Relaxed structures from a DFT study of Hf at the Σ5 (001) twist grain boundary in bcc Mo

They can include metastable forms and reference structures, such as a clean host or a free molecule. Learned potentials proposed many of the starting structures, and made any amorphous part.

A periodic cell (HfMo163), relaxed in r2SCAN with the first 32 atoms held:
164
Lattice="9.9636 0 0 0 9.9636 0 -1.9842 1.9842 26.1971" pbc="T T T"
Mo 8.542 0.077 0
Mo 5.398 1.915 0
Mo 3.56 5.059 0
Mo 0.416 6.897 0
Mo 2.547 2.244 0.391
Mo 6.412 4.729 0.389
Mo 7.529 7.226 0.391
Mo 1.431 9.711 0.389
Mo 3.637 0.346 1.726
Mo 0.344 1.646 1.73
Mo 8.619 5.328 1.726
Mo 5.326 6.629 1.73
Mo 7.367 2.426 1.924
Mo 4.48 3.487 1.946
Mo 1.596 4.55 1.923
Mo 2.384 7.408 1.924
Mo 9.462 8.469 1.946
Mo 6.578 9.532 1.923
Mo 4.986 2.981 24.251
Mo 1.066 5.079 24.274
Mo 3.925 5.868 24.273
Mo 0.004 7.963 24.251
Mo 6.049 10.062 24.274
Mo -1.057 10.85 24.273
Mo 1.845 2.138 24.471
Mo -1.837 3.827 24.467
Mo 6.827 7.12 24.471
Mo 3.145 8.81 24.467
Mo 6.228 4.914 25.808
Mo -1.239 6.03 25.807
Mo 1.246 9.896 25.808
Mo 3.743 11.012 25.807
Mo 8.486 0.497 3.414
Mo 5.455 1.5 3.41
Mo 2.482 2.455 3.396
Mo 9.461 3.488 3.406
Mo 6.477 4.524 3.393
Mo 3.504 5.479 3.417
Mo 0.472 6.48 3.41
Mo 7.463 7.436 3.398
Mo 4.479 8.469 3.405
Mo 1.495 9.505 3.392
Mo 3.484 0.493 4.936
Mo 0.49 1.51 4.935
Mo 8.465 5.474 4.942
Mo 5.472 6.49 4.94
Mo 7.463 2.496 4.978
Mo 4.48 3.491 4.995
Mo 1.494 4.488 4.988
Mo 2.483 7.475 4.981
Mo 9.461 8.47 4.993
Mo 6.476 9.468 4.986
Mo 8.465 0.498 6.545
Mo 5.471 1.5 6.544
Mo 2.485 2.497 6.539
Mo 9.46 3.491 6.537
Mo 6.466 4.493 6.534
Mo 0.488 6.481 6.546
Mo 7.466 7.476 6.543
Mo 4.479 8.472 6.537
Mo 1.485 9.473 6.531
Mo 3.483 5.483 6.555
Mo 0.492 1.5 8.071
Mo 7.47 2.499 8.098
Mo 4.479 3.484 8.144
Mo 1.486 4.502 8.145
Mo 8.456 5.491 8.098
Mo 5.467 6.482 8.096
Mo 2.484 7.48 8.103
Mo -0.502 8.468 8.136
Mo 6.469 9.479 8.14
Mo 3.474 10.467 8.08
Mo 5.476 1.5 9.673
Mo 2.496 2.546 9.679
Mo -0.488 3.488 9.669
Mo 6.448 4.496 9.671
Mo 3.468 5.454 9.707
Mo 0.484 6.483 9.683
Mo 7.471 7.516 9.695
Mo 4.496 8.465 9.668
Mo 1.47 9.476 9.667
Mo 8.452 10.432 9.677
Mo 0.48 1.544 11.089
Mo 3.448 10.443 11.103
Mo 7.555 2.578 11.164
Mo 8.351 5.399 11.177
Mo 5.474 6.489 11.156
Mo 2.579 7.527 11.168
Mo -0.405 8.332 11.325
Mo 4.648 3.349 11.361
Mo 1.322 4.644 11.371
Mo 6.32 9.611 11.36
Mo 2.434 2.732 12.704
Mo 3.546 5.219 12.712
Mo 7.396 7.709 12.719
Mo 8.475 10.22 12.685
Mo 4.482 8.097 13.03
Mo 6.378 4.911 13.118
Hf 1.401 9.866 13.1
Mo -0.352 2.977 13.173
Mo 6.728 2.047 13.478
Mo -0.76 5.897 13.473
Mo 1.76 6.972 13.504
Mo 4.226 10.898 13.486
Mo 4.859 3.135 14.838
Mo 1.138 4.827 14.839
Mo 6.137 9.796 14.823
Mo -0.128 8.053 14.871
Mo 7.986 3.975 15.034
Mo 4.07 6.053 15.034
Mo 6.903 6.854 15.02
Mo -0.938 11.041 15.026
Mo 1.981 1.948 15.091
Mo 3.043 8.944 15.107
Mo 6.955 1.971 16.492
Mo 0.001 2.997 16.527
Mo 2.999 3.975 16.517
Mo 5.993 4.949 16.523
Mo -0.95 5.971 16.502
Mo 1.968 6.954 16.52
Mo 4.987 7.977 16.525
Mo 7.98 8.949 16.509
Mo 1.012 9.934 16.528
Mo 4.043 10.961 16.519
Mo 2.002 1.976 18.118
Mo 4.983 2.979 18.052
Mo 7.98 3.969 18.1
Mo 1.014 4.97 18.057
Mo 3.999 5.971 18.099
Mo 6.99 6.957 18.099
Mo 0.003 7.963 18.059
Mo 2.999 8.958 18.127
Mo 6.001 9.951 18.052
Mo -0.984 10.949 18.093
Mo 6.983 1.984 19.641
Mo 7.98 8.953 19.649
Mo 0.007 2.98 19.659
Mo 2.998 3.973 19.65
Mo 5.992 4.967 19.663
Mo -0.989 5.968 19.653
Mo 1.997 6.966 19.651
Mo 4.991 7.961 19.658
Mo 1.008 9.95 19.666
Mo 3.996 10.95 19.658
Mo 4.991 2.981 21.201
Mo 1.003 4.978 21.209
Mo 3.995 5.965 21.218
Mo 0.007 7.962 21.203
Mo 5.988 9.959 21.208
Mo -0.99 10.948 21.215
Mo 1.992 1.985 21.26
Mo 7.989 3.973 21.257
Mo 6.973 6.966 21.255
Mo 3.01 8.954 21.264
Mo 6.978 2.005 22.78
Mo 0.005 2.981 22.793
Mo 2.998 3.956 22.787
Mo 6.022 4.978 22.803
Mo -1.029 5.964 22.799
Mo 1.996 6.987 22.784
Mo 4.988 7.963 22.791
Mo 7.98 8.937 22.787
Mo 1.041 9.96 22.805
Mo 3.955 10.947 22.801

A periodic cell (HfMo163), relaxed in r2SCAN with the first 32 atoms held:
164
Lattice="9.9636 0 0 0 9.9636 0 -1.9842 1.9842 26.1971" pbc="T T T"
Mo 8.542 0.077 0
Mo 5.398 1.915 0
Mo 3.56 5.059 0
Mo 0.416 6.897 0
Mo 2.547 2.244 0.391
Mo 6.412 4.729 0.389
Mo 7.529 7.226 0.391
Mo 1.431 9.711 0.389
Mo 3.637 0.346 1.726
Mo 0.344 1.646 1.73
Mo 8.619 5.328 1.726
Mo 5.326 6.629 1.73
Mo 7.367 2.426 1.924
Mo 4.48 3.487 1.946
Mo 1.596 4.55 1.923
Mo 2.384 7.408 1.924
Mo 9.462 8.469 1.946
Mo 6.578 9.532 1.923
Mo 4.986 2.981 24.251
Mo 1.066 5.079 24.274
Mo 3.925 5.868 24.273
Mo 0.004 7.963 24.251
Mo 6.049 10.062 24.274
Mo -1.057 10.85 24.273
Mo 1.845 2.138 24.471
Mo -1.837 3.827 24.467
Mo 6.827 7.12 24.471
Mo 3.145 8.81 24.467
Mo 6.228 4.914 25.808
Mo -1.239 6.03 25.807
Mo 1.246 9.896 25.808
Mo 3.743 11.012 25.807
Mo 8.489 0.494 3.416
Mo 5.458 1.496 3.41
Mo 2.486 2.451 3.398
Mo 9.465 3.484 3.406
Mo 6.481 4.519 3.394
Mo 3.507 5.474 3.414
Mo 0.476 6.477 3.41
Mo 7.468 7.432 3.395
Mo 4.483 8.467 3.405
Mo 1.499 9.503 3.393
Mo 3.49 0.484 4.941
Mo 0.497 1.501 4.94
Mo 8.473 5.464 4.939
Mo 5.48 6.481 4.934
Mo 7.472 2.486 4.981
Mo 4.487 3.481 4.995
Mo 1.501 4.478 4.987
Mo 2.489 7.466 4.976
Mo 9.47 8.464 4.994
Mo 6.484 9.461 4.986
Mo 5.482 1.489 6.546
Mo 2.496 2.483 6.547
Mo -0.49 3.479 6.538
Mo 6.48 4.481 6.533
Mo 3.493 5.469 6.547
Mo 0.499 6.471 6.545
Mo 7.477 7.468 6.537
Mo 4.491 8.463 6.536
Mo 1.496 9.464 6.532
Mo 8.476 10.453 6.551
Mo 0.506 1.489 8.095
Mo 7.483 2.478 8.104
Mo 4.492 3.466 8.148
Mo 1.5 4.483 8.142
Mo 8.469 5.47 8.092
Mo 5.48 6.47 8.071
Mo 2.5 7.466 8.086
Mo -0.491 8.453 8.143
Mo 6.48 9.463 8.135
Mo 3.491 10.453 8.096
Mo 5.495 1.488 9.682
Mo 2.51 2.514 9.703
Mo -0.468 3.473 9.677
Mo 6.468 4.48 9.664
Mo 3.482 5.421 9.684
Mo 0.503 6.469 9.673
Mo 7.489 7.499 9.673
Mo 4.509 8.456 9.672
Mo 1.483 9.467 9.663
Mo 8.47 10.415 9.698
Mo 5.501 6.424 11.089
Mo 2.531 7.489 11.102
Mo 0.506 1.479 11.156
Mo 7.591 2.567 11.175
Mo 8.387 5.388 11.166
Mo 3.4 10.404 11.17
Mo 6.386 9.597 11.328
Mo 4.66 3.322 11.37
Mo 1.33 4.62 11.366
Mo -0.341 8.319 11.357
Mo 2.436 2.748 12.708
Mo 3.548 5.235 12.707
Mo 7.47 7.709 12.684
Mo 8.55 10.22 12.72
Mo 1.497 9.838 13.035
Mo -0.396 3.055 13.114
Hf 4.58 8.063 13.098
Mo 6.335 4.991 13.178
Mo 6.745 2.068 13.47
Mo -0.743 5.92 13.483
Mo 1.758 7.033 13.483
Mo 4.226 10.957 13.505
Mo 4.847 3.135 14.843
Mo 1.127 4.826 14.833
Mo -0.152 8.131 14.83
Mo 6.112 9.875 14.868
Mo 1.914 1.91 15.031
Mo 7.963 3.99 15.034
Mo 6.923 6.886 15.027
Mo -0.918 11.072 15.02
Mo 4.004 6.016 15.092
Mo 2.941 8.986 15.107
Mo 6.934 1.992 16.498
Mo -0.009 3.016 16.518
Mo 2.986 3.987 16.517
Mo 5.984 4.967 16.531
Mo -0.971 5.992 16.496
Mo 1.94 6.966 16.515
Mo 4.973 7.993 16.523
Mo 7.969 8.978 16.51
Mo 0.999 9.952 16.531
Mo 4.016 10.973 16.524
Mo -0.017 7.976 18.049
Mo 1.987 1.99 18.106
Mo 4.97 2.994 18.054
Mo 7.969 3.99 18.101
Mo 1.001 4.984 18.056
Mo 3.985 5.984 18.11
Mo 6.97 6.975 18.101
Mo 2.987 8.966 18.127
Mo 5.98 9.965 18.062
Mo -1.004 10.967 18.092
Mo 6.972 1.996 19.644
Mo 1.986 6.977 19.649
Mo 7.97 8.966 19.649
Mo -0.003 2.994 19.658
Mo 2.988 3.983 19.65
Mo 5.981 4.979 19.665
Mo -1 5.979 19.65
Mo 4.98 7.974 19.661
Mo 0.998 9.963 19.664
Mo 3.986 10.961 19.66
Mo 4.983 2.988 21.202
Mo 0.995 4.985 21.209
Mo 3.984 5.972 21.22
Mo -0.001 7.97 21.201
Mo 5.979 9.968 21.21
Mo -0.997 10.955 21.215
Mo 1.982 1.993 21.258
Mo 7.983 3.981 21.257
Mo 6.966 6.973 21.255
Mo 2.999 8.963 21.264
Mo 6.975 2.009 22.781
Mo 0.003 2.985 22.792
Mo 2.995 3.96 22.787
Mo 6.02 4.982 22.804
Mo -1.032 5.969 22.799
Mo 1.992 6.99 22.784
Mo 4.985 7.967 22.794
Mo 7.977 8.941 22.787
Mo 1.036 9.964 22.803
Mo 3.95 10.951 22.802

A periodic cell (HfMo163), relaxed in r2SCAN with the first 32 atoms held:
164
Lattice="9.9636 0 0 0 9.9636 0 -1.9842 1.9842 26.1971" pbc="T T T"
Mo 8.542 0.077 0
Mo 5.398 1.915 0
Mo 3.56 5.059 0
Mo 0.416 6.897 0
Mo 2.547 2.244 0.391
Mo 6.412 4.729 0.389
Mo 7.529 7.226 0.391
Mo 1.431 9.711 0.389
Mo 3.637 0.346 1.726
Mo 0.344 1.646 1.73
Mo 8.619 5.328 1.726
Mo 5.326 6.629 1.73
Mo 7.367 2.426 1.924
Mo 4.48 3.487 1.946
Mo 1.596 4.55 1.923
Mo 2.384 7.408 1.924
Mo 9.462 8.469 1.946
Mo 6.578 9.532 1.923
Mo 4.986 2.981 24.251
Mo 1.066 5.079 24.274
Mo 3.925 5.868 24.273
Mo 0.004 7.963 24.251
Mo 6.049 10.062 24.274
Mo -1.057 10.85 24.273
Mo 1.845 2.138 24.471
Mo -1.837 3.827 24.467
Mo 6.827 7.12 24.471
Mo 3.145 8.81 24.467
Mo 6.228 4.914 25.808
Mo -1.239 6.03 25.807
Mo 1.246 9.896 25.808
Mo 3.743 11.012 25.807
Mo 8.49 0.492 3.413
Mo 5.459 1.495 3.404
Mo 2.484 2.449 3.392
Mo 9.466 3.485 3.404
Mo 6.484 4.52 3.389
Mo 3.507 5.475 3.412
Mo 0.477 6.477 3.408
Mo 7.47 7.431 3.394
Mo 4.483 8.466 3.404
Mo 1.498 9.501 3.391
Mo 3.489 0.483 4.939
Mo 0.497 1.5 4.944
Mo 8.471 5.468 4.947
Mo 5.478 6.484 4.939
Mo 7.472 2.488 4.979
Mo 4.487 3.482 4.993
Mo 1.5 4.478 4.989
Mo 2.488 7.466 4.982
Mo 9.469 8.464 4.998
Mo 6.485 9.461 4.99
Mo 5.48 1.489 6.518
Mo 2.494 2.487 6.529
Mo -0.49 3.48 6.539
Mo 6.478 4.479 6.521
Mo 3.499 5.471 6.542
Mo 0.503 6.471 6.547
Mo 7.477 7.463 6.544
Mo 4.489 8.462 6.536
Mo 1.494 9.464 6.533
Mo 8.474 10.449 6.55
Mo 0.51 1.488 8.095
Mo 7.496 2.486 8.094
Mo 1.494 4.484 8.142
Mo 8.463 5.474 8.106
Mo 5.485 6.479 8.085
Mo 2.501 7.456 8.107
Mo 6.479 9.47 8.149
Mo 3.479 10.448 8.089
Mo 4.488 3.474 8.15
Mo -0.494 8.45 8.155
Mo 5.516 1.447 9.59
Mo 6.495 4.492 9.631
Mo 2.488 2.497 9.667
Mo -0.456 3.478 9.675
Mo 3.484 5.445 9.683
Mo 0.499 6.463 9.683
Mo 7.484 7.514 9.706
Mo 4.508 8.458 9.673
Mo 1.481 9.445 9.669
Mo 8.482 10.408 9.707
Mo 0.502 1.476 11.143
Mo 5.463 6.468 11.14
Mo 7.629 2.557 11.179
Mo 8.352 5.392 11.181
Mo 2.595 7.546 11.163
Mo 3.37 10.389 11.189
Mo 1.356 4.626 11.345
Mo -0.323 8.289 11.372
Mo 6.257 9.692 11.404
Hf 4.743 3.235 11.466
Mo 2.364 2.738 12.749
Mo 7.382 7.761 12.674
Mo 8.54 10.189 12.694
Mo 3.479 5.269 12.756
Mo -0.359 3.05 13.14
Mo 4.587 8.015 13.126
Mo 1.403 9.884 13.104
Mo 6.274 5.047 13.253
Mo 6.801 2.04 13.51
Mo -0.783 5.933 13.464
Mo 1.737 7.05 13.477
Mo 4.193 10.881 13.52
Mo 4.873 3.107 14.85
Mo -0.158 8.109 14.845
Mo 6.121 9.83 14.842
Mo 1.11 4.869 14.851
Mo 1.921 1.898 15.05
Mo 7.962 3.998 15.031
Mo 4.03 6.085 15.048
Mo 6.913 6.893 15.026
Mo -0.932 11.054 15.026
Mo 2.987 8.97 15.053
Mo 6.941 1.996 16.519
Mo -0.014 3.017 16.517
Mo 2.987 3.989 16.497
Mo 5.98 4.966 16.535
Mo -0.968 5.984 16.506
Mo 1.949 6.977 16.505
Mo 4.975 7.997 16.524
Mo 7.967 8.975 16.515
Mo 0.995 9.944 16.521
Mo 4.019 10.966 16.524
Mo 1.99 1.992 18.102
Mo 4.968 2.994 18.056
Mo 7.968 3.986 18.104
Mo 1.002 4.983 18.058
Mo 3.984 5.982 18.095
Mo 6.973 6.971 18.102
Mo -0.013 7.975 18.054
Mo 2.985 8.968 18.11
Mo 5.985 9.966 18.058
Mo -0.998 10.964 18.093
Mo 6.972 1.996 19.649
Mo 2.988 3.982 19.646
Mo 1.988 6.975 19.647
Mo -0.001 2.992 19.657
Mo 5.981 4.979 19.666
Mo -0.997 5.978 19.654
Mo 4.981 7.972 19.659
Mo 7.971 8.964 19.653
Mo 1 9.961 19.662
Mo 3.986 10.96 19.658
Mo 4.982 2.988 21.201
Mo 0.998 4.984 21.208
Mo 3.985 5.972 21.215
Mo 0.001 7.969 21.2
Mo 5.979 9.967 21.209
Mo -0.996 10.954 21.215
Mo 1.984 1.992 21.254
Mo 7.984 3.98 21.257
Mo 6.967 6.973 21.255
Mo 3 8.962 21.258
Mo 6.975 2.009 22.783
Mo 0.003 2.985 22.792
Mo 2.995 3.959 22.786
Mo 6.02 4.982 22.805
Mo -1.031 5.969 22.8
Mo 1.993 6.99 22.783
Mo 4.985 7.966 22.793
Mo 7.976 8.941 22.789
Mo 1.038 9.963 22.804
Mo 3.95 10.95 22.801

A periodic cell (HfMo163), relaxed in r2SCAN with the first 32 atoms held:
164
Lattice="9.9636 0 0 0 9.9636 0 -1.9842 1.9842 26.1971" pbc="T T T"
Mo 8.542 0.077 0
Mo 5.398 1.915 0
Mo 3.56 5.059 0
Mo 0.416 6.897 0
Mo 2.547 2.244 0.391
Mo 6.412 4.729 0.389
Mo 7.529 7.226 0.391
Mo 1.431 9.711 0.389
Mo 3.637 0.346 1.726
Mo 0.344 1.646 1.73
Mo 8.619 5.328 1.726
Mo 5.326 6.629 1.73
Mo 7.367 2.426 1.924
Mo 4.48 3.487 1.946
Mo 1.596 4.55 1.923
Mo 2.384 7.408 1.924
Mo 9.462 8.469 1.946
Mo 6.578 9.532 1.923
Mo 4.986 2.981 24.251
Mo 1.066 5.079 24.274
Mo 3.925 5.868 24.273
Mo 0.004 7.963 24.251
Mo 6.049 10.062 24.274
Mo -1.057 10.85 24.273
Mo 1.845 2.138 24.471
Mo -1.837 3.827 24.467
Mo 6.827 7.12 24.471
Mo 3.145 8.81 24.467
Mo 6.228 4.914 25.808
Mo -1.239 6.03 25.807
Mo 1.246 9.896 25.808
Mo 3.743 11.012 25.807
Mo 8.487 0.498 3.41
Mo 5.453 1.499 3.403
Mo 2.481 2.457 3.395
Mo 9.463 3.489 3.403
Mo 6.478 4.524 3.392
Mo 3.504 5.48 3.413
Mo 0.473 6.48 3.408
Mo 7.465 7.435 3.393
Mo 4.479 8.469 3.402
Mo 1.495 9.506 3.392
Mo 3.483 0.49 4.939
Mo 0.49 1.508 4.943
Mo 8.468 5.475 4.943
Mo 5.474 6.488 4.94
Mo 7.466 2.495 4.978
Mo 4.479 3.488 4.998
Mo 1.495 4.486 4.99
Mo 2.485 7.473 4.985
Mo 9.464 8.471 4.996
Mo 6.477 9.467 4.986
Mo 8.466 0.497 6.537
Mo 5.471 1.499 6.518
Mo 2.487 2.498 6.541
Mo 9.464 3.49 6.537
Mo 6.469 4.492 6.532
Mo 0.486 6.481 6.546
Mo 7.463 7.477 6.534
Mo 4.481 8.474 6.525
Mo 1.484 9.474 6.534
Mo 3.484 5.484 6.552
Mo 0.483 1.5 8.095
Mo 7.479 2.502 8.096
Mo 8.456 5.495 8.1
Mo 5.471 6.474 8.086
Mo 2.494 7.477 8.113
Mo -0.497 8.464 8.143
Mo 6.473 9.475 8.149
Mo 3.462 10.465 8.088
Mo 4.482 3.478 8.151
Mo 1.49 4.499 8.152
Mo 5.444 1.54 9.592
Mo 4.466 8.458 9.636
Mo 2.478 2.54 9.702
Mo -0.482 3.504 9.674
Mo 6.454 4.492 9.668
Mo 3.476 5.435 9.71
Mo 0.497 6.488 9.683
Mo 7.477 7.503 9.679
Mo 1.454 9.472 9.67
Mo 8.475 10.451 9.669
Mo 0.497 1.509 11.145
Mo 5.499 6.482 11.14
Mo 7.591 2.558 11.187
Mo 8.364 5.401 11.166
Mo 2.605 7.554 11.176
Mo 3.331 10.391 11.183
Mo -0.36 8.323 11.344
Mo 4.701 3.259 11.399
Mo 1.321 4.66 11.375
Hf 6.222 9.714 11.466
Mo 2.423 2.757 12.692
Mo 3.58 5.188 12.678
Mo 7.48 7.678 12.757
Mo 8.599 10.213 12.751
Mo -0.403 3.069 13.101
Mo 6.378 4.931 13.13
Mo 1.37 9.893 13.135
Mo 4.685 7.903 13.245
Mo 6.774 2.069 13.518
Mo -0.731 5.901 13.479
Mo 1.786 7.019 13.462
Mo 4.171 10.91 13.512
Mo 4.847 3.117 14.847
Mo 1.163 4.833 14.839
Mo 6.096 9.837 14.847
Mo -0.107 8.079 14.854
Mo 1.936 1.89 15.024
Mo 4.054 6.053 15.027
Mo 6.937 6.86 15.048
Mo 3.007 8.951 15.033
Mo -0.917 11.046 15.05
Mo 7.981 3.978 15.052
Mo 6.949 1.979 16.519
Mo 0.009 3.002 16.515
Mo 3 3.97 16.515
Mo 5.992 4.948 16.529
Mo -0.945 5.969 16.509
Mo 1.97 6.961 16.503
Mo 4.988 7.98 16.53
Mo 7.98 8.955 16.499
Mo 1.018 9.929 16.522
Mo 4.027 10.95 16.524
Mo 2.004 1.978 18.101
Mo 4.981 2.98 18.054
Mo 7.982 3.973 18.11
Mo 1.015 4.97 18.057
Mo 3.997 5.971 18.094
Mo 6.985 6.96 18.103
Mo 0.001 7.963 18.055
Mo 3 8.955 18.104
Mo 5.999 9.952 18.059
Mo -0.984 10.95 18.094
Mo 6.979 1.985 19.65
Mo 1.999 6.967 19.646
Mo 7.981 8.955 19.646
Mo 0.007 2.981 19.656
Mo 2.997 3.973 19.653
Mo 5.99 4.97 19.664
Mo -0.987 5.97 19.655
Mo 4.99 7.963 19.66
Mo 1.008 9.95 19.663
Mo 3.993 10.95 19.659
Mo 4.99 2.982 21.201
Mo 1.004 4.979 21.208
Mo 3.992 5.966 21.215
Mo 0.008 7.963 21.201
Mo 5.987 9.96 21.209
Mo -0.988 10.947 21.215
Mo 1.991 1.986 21.256
Mo 7.99 3.973 21.258
Mo 6.974 6.967 21.255
Mo 3.007 8.956 21.257
Mo 6.978 2.006 22.783
Mo 0.006 2.981 22.792
Mo 2.998 3.955 22.788
Mo 6.023 4.979 22.805
Mo -1.027 5.965 22.801
Mo 1.996 6.986 22.782
Mo 4.987 7.963 22.793
Mo 7.98 8.938 22.786
Mo 1.041 9.96 22.804
Mo 3.954 10.946 22.801

A periodic cell (HfMo163), relaxed in r2SCAN with the first 32 atoms held:
164
Lattice="9.9636 0 0 0 9.9636 0 -1.9842 1.9842 26.1971" pbc="T T T"
Mo 8.542 0.077 0
Mo 5.398 1.915 0
Mo 3.56 5.059 0
Mo 0.416 6.897 0
Mo 2.547 2.244 0.391
Mo 6.412 4.729 0.389
Mo 7.529 7.226 0.391
Mo 1.431 9.711 0.389
Mo 3.637 0.346 1.726
Mo 0.344 1.646 1.73
Mo 8.619 5.328 1.726
Mo 5.326 6.629 1.73
Mo 7.367 2.426 1.924
Mo 4.48 3.487 1.946
Mo 1.596 4.55 1.923
Mo 2.384 7.408 1.924
Mo 9.462 8.469 1.946
Mo 6.578 9.532 1.923
Mo 4.986 2.981 24.251
Mo 1.066 5.079 24.274
Mo 3.925 5.868 24.273
Mo 0.004 7.963 24.251
Mo 6.049 10.062 24.274
Mo -1.057 10.85 24.273
Mo 1.845 2.138 24.471
Mo -1.837 3.827 24.467
Mo 6.827 7.12 24.471
Mo 3.145 8.81 24.467
Mo 6.228 4.914 25.808
Mo -1.239 6.03 25.807
Mo 1.246 9.896 25.808
Mo 3.743 11.012 25.807
Mo 8.487 0.494 3.42
Mo 5.457 1.498 3.412
Mo 2.483 2.453 3.397
Mo 9.462 3.484 3.408
Mo 6.478 4.522 3.399
Mo 3.505 5.478 3.416
Mo 0.474 6.478 3.415
Mo 7.465 7.435 3.399
Mo 4.481 8.469 3.412
Mo 1.497 9.503 3.396
Mo 3.484 0.488 4.937
Mo 0.494 1.507 4.938
Mo 8.473 5.471 4.944
Mo 5.476 6.483 4.944
Mo 7.468 2.49 4.988
Mo 4.483 3.483 4.99
Mo 1.5 4.482 4.984
Mo 2.486 7.473 4.988
Mo 9.465 8.472 4.999
Mo 6.476 9.465 4.991
Mo 5.485 1.491 6.548
Mo 2.49 2.489 6.545
Mo 9.458 3.486 6.541
Mo 6.467 4.485 6.544
Mo 3.49 5.484 6.548
Mo 7.473 7.473 6.549
Mo 4.485 8.474 6.548
Mo 1.489 9.46 6.54
Mo 0.494 6.471 6.556
Mo 8.476 10.457 6.559
Mo 0.465 1.475 8.084
Mo 7.476 2.489 8.114
Mo 4.52 3.5 8.119
Mo 1.471 4.527 8.121
Mo 8.451 5.479 8.106
Mo 5.479 6.49 8.102
Mo 2.494 7.476 8.112
Mo 3.5 10.437 8.085
Mo -0.494 8.448 8.156
Mo 6.486 9.473 8.15
Mo 5.482 1.489 9.697
Hf 2.494 2.538 9.73
Mo -0.487 3.475 9.688
Mo 6.46 4.488 9.685
Mo 3.495 5.458 9.693
Mo 0.495 6.476 9.694
Mo 7.476 7.501 9.697
Mo 4.512 8.454 9.685
Mo 1.479 9.469 9.696
Mo 8.464 10.416 9.704
Mo 0.463 1.45 11.222
Mo 7.566 2.543 11.179
Mo 8.364 5.415 11.179
Mo 5.476 6.477 11.177
Mo 2.58 7.513 11.172
Mo 3.425 10.338 11.224
Mo 4.651 3.352 11.415
Mo 1.33 4.646 11.421
Mo -0.367 8.302 11.378
Mo 6.357 9.602 11.368
Mo 2.417 2.703 12.731
Mo 3.544 5.249 12.728
Mo 7.402 7.688 12.715
Mo 8.538 10.226 12.722
Mo 6.461 4.815 13.045
Mo -0.5 3.146 13.062
Mo 4.499 8.107 13.055
Mo 1.502 9.785 13.054
Mo 6.722 2.033 13.513
Mo -0.745 5.927 13.515
Mo 1.733 7.013 13.508
Mo 4.25 10.914 13.536
Mo 4.827 3.171 14.835
Mo 1.153 4.804 14.834
Mo -0.164 8.151 14.821
Mo 6.15 9.763 14.816
Mo 1.925 1.892 15.032
Mo 4.06 6.086 15.024
Mo 6.903 6.863 15.027
Mo -0.919 11.063 15.027
Mo 7.968 3.981 15.07
Mo 2.993 8.961 15.067
Mo 6.937 1.978 16.496
Mo 0.001 3.006 16.522
Mo 2.991 3.985 16.521
Mo 5.982 4.959 16.527
Mo -0.955 5.982 16.501
Mo 1.954 6.962 16.496
Mo 4.984 7.985 16.522
Mo 7.975 8.963 16.522
Mo 1.002 9.941 16.524
Mo 4.03 10.965 16.504
Mo 4.974 2.988 18.045
Mo 1.007 4.977 18.05
Mo -0.008 7.971 18.042
Mo 5.991 9.957 18.046
Mo 1.996 1.983 18.098
Mo 7.974 3.98 18.11
Mo 3.989 5.978 18.091
Mo 6.978 6.964 18.099
Mo 2.992 8.962 18.108
Mo -0.992 10.959 18.09
Mo 6.974 1.99 19.643
Mo 1.992 6.973 19.643
Mo 0.003 2.986 19.656
Mo 2.993 3.978 19.651
Mo 5.985 4.974 19.662
Mo -0.992 5.973 19.652
Mo 4.986 7.969 19.656
Mo 7.975 8.959 19.651
Mo 1.003 9.956 19.66
Mo 3.989 10.955 19.651
Mo 4.986 2.984 21.197
Mo 0.999 4.981 21.205
Mo 3.988 5.969 21.213
Mo 0.004 7.966 21.197
Mo 5.982 9.964 21.205
Mo -0.994 10.951 21.213
Mo 1.987 1.989 21.253
Mo 7.986 3.977 21.257
Mo 6.969 6.97 21.253
Mo 3.004 8.959 21.257
Mo 6.976 2.007 22.781
Mo 0.004 2.983 22.79
Mo 2.996 3.958 22.787
Mo 6.02 4.98 22.802
Mo -1.029 5.967 22.799
Mo 1.994 6.989 22.781
Mo 4.986 7.965 22.79
Mo 7.978 8.939 22.786
Mo 1.038 9.962 22.801
Mo 3.952 10.948 22.799
